LAK on r2SCAN geometries run on amorphous InGaZnO₄, O atom (bonded to 1 In, 1 Ga and 1 Zn; 2.92 Å from the defect) at an O vacancy holding one H (charge -1; as H on metal; the missing O was bonded to 2 In and 1 Zn; nearest metals In at 1.9 Å, Zn at 2.2 Å, In at 2.2 Å, Ga at 3.3 Å and Ga at 3.6 Å) (remark: such values missed their lab check; a learned potential made the glass; it may ionize in a larger cell; metals trap two of the electrons, and in HSE06 such forms are almost never as stable as charge +1; includes a lasting rearrangement of the glass) finished: electric quadrupole coupling constant C_Q of the O-17 nucleus = 5.07 MHz